First-principles data

PtAu<sub>2</sub>Sn<sub>3</sub> (space group No. 167) was studied in r²SCAN, where its lattice constant a equals 7.336 Å and its lattice constant c equals 16.89 Å.

Within r²SCAN, Te substituting for P in Ta4CoP (space group I422) (1 in 4) is found to have a lattice constant a of 6.185 Å, a lattice constant c of 4.959 Å, a mean distance from the doped site to its 10 nearest neighbours of 2.699 Å and a change in volume per atom of 3.007 %.

Within HSE06+D3, TiMo<sub>2</sub>S<sub>3</sub>Se<sub>3</sub> (space group No. 8) is found to have a lattice constant a of 12.71 Å, a lattice constant b of 3.250 Å, a lattice constant c of 9.933 Å, a density of 5.484 g/cm³, a mean distance to the nearest neighbour of 2.413 Å and a β of the conventional cell of 122.3 °.

Within r²SCAN, Ca2Rh4GaSn3 (space group C222) is found to have a lattice constant a of 6.209 Å, a lattice constant b of 6.210 Å and a lattice constant c of 10.66 Å.

Within r²SCAN, Zn<sub>Sn</sub> in Y<sub>10</sub>In<sub>3</sub>Sn<sub>3</sub> (space group No. 189) (1 out of 6) is found to have a lattice constant a of 8.947 Å, a lattice constant c of 6.666 Å, a mean distance from the doped site to its 11 nearest neighbours of 3.352 Å and a change in volume per atom of -0.721 %.

Y<sub>Zr</sub> in polar orthorhombic ZrO<sub>2</sub> (1 out of 8) was studied in r²SCAN, where its lattice constant a equals 5.263 Å, its lattice constant b equals 5.156 Å, its lattice constant c equals 5.169 Å, its mean distance from the doped site to its 7 nearest neighbours equals 2.307 Å and its change in volume per atom equals 2.580 %.

Within HSE, P substituting for S (next to 2 Be) in BeHgZnS3 (space group Imm2) (1 in 15) is found to have a lattice constant a of 3.765 Å, a lattice constant b of 3.711 Å, a lattice constant c of 16.86 Å, a mean distance from the doped site to its 2 nearest neighbours of 2.187 Å and a change in volume per atom of -0.007 %.

Within GGA-PBEsol, a Hg-for-Ag substitution in AgMnBr₃ (space group C2/m, monoclinic) (Hg doping level: 16.7%) is found to have a lattice constant a of 6.914 Å, a lattice constant b of 12.01 Å, a lattice constant c of 6.866 Å, a mean distance from the doped site to its 3 nearest neighbours of 2.821 Å and a change in volume per atom of 3.038 %.

Within r²SCAN, CaLaNiCu (space group No. 38) is found to have a lattice constant a of 4.120 Å, a lattice constant b of 4.012 Å, a lattice constant c of 11.25 Å, a density of 5.380 g/cm³, a mean distance to the nearest neighbour of 2.756 Å and a shortest distance between two atoms of 2.521 Å.

Pt<sub>Ir</sub> in Ca<sub>2</sub>IrInN (space group No. 123) (1 out of 6) was studied in r²SCAN, where its lattice constant a equals 5.111 Å, its lattice constant c equals 3.819 Å, its mean distance from the doped site to its 2 nearest neighbours equals 1.965 Å and its change in volume per atom equals 0.225 %.

Within r²SCAN, Al<sub>Ge</sub> (next to 8 Pd and 1 Zr) in ZrPd<sub>3</sub>Ge<sub>2</sub> (space group No. 26) (1 out of 8) is found to have a lattice constant a of 3.678 Å, a lattice constant b of 7.867 Å, a lattice constant c of 6.818 Å, a mean distance from the doped site to its 9 nearest neighbours of 2.676 Å and a change in volume per atom of -0.201 %.

P<sub>N</sub> (next to 2 Si) in Mg<sub>2</sub>SnSiN<sub>4</sub> (space group No. 17) (6.25% P substitution) was studied in HSE, where its lattice constant a equals 4.790 Å, its lattice constant b equals 8.893 Å, its lattice constant c equals 4.775 Å, its mean distance from the doped site to its 2 nearest neighbours equals 2.138 Å and its change in volume per atom equals 4.801 %.

Ca<sub>Y</sub> in YZnGa<sub>2</sub> (space group No. 123) (1 out of 8) was studied in r²SCAN, where its lattice constant a equals 4.233 Å, its lattice constant c equals 4.200 Å, its mean distance from the doped site to its 12 nearest neighbours equals 2.981 Å and its change in volume per atom equals 0.294 %.

Within r²SCAN, Zr<sub>5</sub>C<sub>4</sub>N (space group No. 71) is found to have a lattice constant a of 3.317 Å, a lattice constant b of 4.682 Å and a lattice constant c of 16.59 Å.

TiMo<sub>2</sub>Se<sub>2</sub>Te<sub>4</sub> (space group No. 156) was studied in r²SCAN+rVV10, where its lattice constant a equals 3.523 Å and its lattice constant c equals 21.15 Å.

HfCrSi (space group Pnma) was studied in r²SCAN, where its lattice constant a equals 6.689 Å, its lattice constant b equals 3.429 Å and its lattice constant c equals 7.836 Å.

Within r²SCAN, Se<sub>B</sub> in W<sub>2</sub>FeB<sub>2</sub> (space group No. 127) (1 out of 12) is found to have a lattice constant a of 5.797 Å, a lattice constant c of 3.220 Å, a mean distance from the doped site to its nearest neighbour of 2.219 Å and a change in volume per atom of 3.560 %.

Pb<sub>In</sub> (site 2 of 8) in In<sub>8</sub>N<sub>5</sub>As<sub>3</sub> (space group No. 156) (1 out of 24) was studied in r²SCAN, where its lattice constant a equals 3.819 Å, its lattice constant c equals 25.34 Å, its mean distance from the doped site to its 3 nearest neighbours equals 2.486 Å and its change in volume per atom equals 1.461 %.

Within GGA-PBEsol, C substituting for B (site 2 of 2) in Co5NiB2 (space group Pmn21) (1 in 8) is found to have a lattice constant a of 6.537 Å, a lattice constant b of 5.085 Å, a lattice constant c of 4.332 Å, a mean distance from the doped site to its 8 nearest neighbours of 2.040 Å and a change in volume per atom of -0.359 %.

Within r²SCAN, Te<sub>Ag</sub> (5-fold site) in Ag<sub>6</sub>GeSO<sub>8</sub> (space group No. 141) (1 out of 12) is found to have a lattice constant a of 6.996 Å, a lattice constant c of 18.67 Å, a mean distance from the doped site to its 2 nearest neighbours of 2.218 Å and a change in volume per atom of 2.422 %.

Within r²SCAN, Hf<sub>3</sub>N (space group No. 167) is found to have a lattice constant a of 5.562 Å and a lattice constant c of 15.53 Å.

P<sub>As</sub> (7-fold site) in Sc<sub>3</sub>As<sub>2</sub> (space group No. 62) (1 out of 16) was studied in r²SCAN, where its lattice constant a equals 7.127 Å, its lattice constant b equals 3.875 Å, its lattice constant c equals 14.74 Å, its mean distance from the doped site to its 7 nearest neighbours equals 2.697 Å and its change in volume per atom equals -0.507 %.

Br<sub>I</sub> in SrHI (space group No. 129) (25% Br substitution) was studied in HSE06+D3, where its lattice constant a equals 4.228 Å, its lattice constant c equals 8.687 Å, its mean distance from the doped site to its 8 nearest neighbours equals 3.262 Å and its change in volume per atom equals -3.817 %.

Sb<sub>2</sub>SSe<sub>2</sub> (space group No. 160) was studied in HSE06+D3, where its lattice constant a equals 3.959 Å, its lattice constant c equals 28.91 Å, its density equals 5.503 g/cm³, its mean distance to the nearest neighbour equals 2.762 Å and its mean spacing of the layers equals 9.637 Å.

Within r²SCAN, AuSb (space group No. 166) is found to have a lattice constant a of 4.119 Å and a lattice constant c of 19.20 Å.

Within GGA-PBEsol, Mn<sub>2</sub>N (space group No. 162) is found to have a lattice constant a of 4.709 Å and a lattice constant c of 4.326 Å.

Y<sub>Ta</sub> in Hf<sub>2</sub>TaS<sub>4</sub>Se<sub>2</sub> (space group No. 156) (1 out of 4) was studied in rVV10, where its lattice constant a equals 3.679 Å, its lattice constant c equals 17.90 Å, its mean distance from the doped site to its 6 nearest neighbours equals 2.749 Å and its change in volume per atom equals 2.492 %.

Within r²SCAN, In4Ga4As3Sb5 (space group Pmm2) is found to have a lattice constant a of 4.360 Å, a lattice constant b of 4.373 Å and a lattice constant c of 24.75 Å.

An Al-for-Fe substitution in FeIrPt₆ (space group C2/m, monoclinic) (substitution level 1/4) was studied in GGA-PBEsol, where its lattice constant a equals 5.457 Å, its lattice constant b equals 5.456 Å, its lattice constant c equals 8.293 Å, its mean distance from the doped site to its 12 nearest neighbours equals 2.705 Å and its change in volume per atom equals 0.221 %.

Within r²SCAN, P<sub>Te</sub> in Cd<sub>2</sub>HgS<sub>2</sub>Te (space group No. 119) (1 out of 5) is found to have a lattice constant a of 4.275 Å, a lattice constant c of 18.36 Å, a mean distance from the doped site to its 4 nearest neighbours of 2.507 Å and a change in volume per atom of -2.301 %.

Within r²SCAN, Zn<sub>In</sub> (11-fold site) in Cu<sub>2</sub>In<sub>3</sub> (space group No. 164) (1 out of 18) is found to have a lattice constant a of 4.493 Å, a lattice constant c of 5.407 Å, a mean distance from the doped site to its 11 nearest neighbours of 2.886 Å and a change in volume per atom of -1.834 %.

Within r²SCAN, Al<sub>Sn</sub> (next to 3 S and 3 Se) in Pb<sub>3</sub>Sn<sub>3</sub>S<sub>4</sub>Se<sub>2</sub> (space group No. 2) (1 out of 9) (remark: doubtful: the cells may differ in a second way, such as a distortion that only some of them made, so their differences needn't come from the stated change) is found to have a lattice constant a of 4.290 Å, a lattice constant b of 8.410 Å, a lattice constant c of 9.473 Å, a mean distance from the doped site to its 6 nearest neighbours of 2.669 Å and a change in volume per atom of 1.583 %.